1. HfS3 [P21/m], Lu substituting for Hf, 1 in 8: vdW-DF-cx (remark: doubtful: it includes the strain energy of another functional's geometry) substitutional energy 0.68 eV
2. Sc8Te [P-62m, hexagonal], neutral C at an interstitial site, 27-atom supercell, Te-rich conditions: PET-OMAD-S (machine-learned potential) defect formation enthalpy ΔHf -1.18 eV
3. beta-NaFeO2-type MgSiN2, Nb-for-Si substitution, 1 in every 8 substituted: DFT-PBEsol (remark: doubtful: differences from other cells or methods may come from unequal k-meshes, smearings or other settings) largest local magnetic moment (spin contribution) 0.432 μ_B
4. HfV3In2C2 [P3m1], Ti substituting for V (site 3 of 3), 1 in 12: optB88-vdW density of electronic states g(E) within roughly 0.4 eV on either side of the Fermi level 0.629 states/eV per atom
5. InGeS3 [C2/m, monoclinic], atomically thin sheet, 1-layer: HSE06+D3(BJ) calculated energy band gap 1.74 eV
6. Y2Pt3CuGa4 [P-4m2], neutral Pt-on-Ga antisite (site 3 of 3), 30-atom cell: HSE12s density of electronic states g(E) within roughly 0.4 eV on either side of the Fermi level 0.425 states/eV per atom
7. chalcopyrite CuBSe2, Bi-for-Cu substitution, 1 in every 10 substituted: r2SCAN+D3(BJ)-ATM substitutional energy 4.39 eV
8. Ti4GaC2S (11-20) surface [P-6m2, hexagonal], 6.2 Å thin film: DFT-PBEsol surface energy γ 2.52 J/m^2
9. BaMgGa3 (100) surface [I-4m2, tetragonal], 6.8 Å thin film: DFT-PBEsol work function φ 3.60 eV
10. HfTa2TiSe8, P-for-Se substitution (site 1 of 8) in a sheet, 1 in every 32 substituted: MACE-MPA-0 (machine-learned potential) substitutional energy 0.79 eV
11. K4CdP2 [R-3m]: PET-OMat-S (machine-learned potential) cell volume per atom 36.8 Å^3/atom
12. TaCo7 [Fm-3m, cubic], neutral vacancy on the Ta sublattice, supercell of 32 atoms: DFT (r2SCAN) mean outward displacement of first-shell atoms from the defect site -0.089 Å, largest displacement magnitude among host-lattice atoms 0.089 Å